## Zr4S4SeTe3 (space group Cm)
PBEsol results
density of electronic states g(E) within roughly 0.4 eV on either side of the Fermi level: 0.203 states/eV per atom

## tungsten sulfide WS₂, two-dimensional crystal, two layers, parallel, S over S
HSE06@PBE results
electron affinity (EA): 3.52 eV

## ordered Si₀.₅Ge₀.₅Te₀.₅S₁.₅ (space group P1, no. 1), 1 + 1 superlattice
LDA results
remark: doubtful: it includes the strain energy of another functional's geometry
ΔHf: -0.38 eV/atom

## zirconium palladium platinum silicide Zr₂PdPtSi₄ (space group Pm, no. 6), 1 + 1 superlattice
PBEsol results
density of electronic states g(E) within roughly 0.4 eV on either side of the Fermi level: 0.325 states/eV per atom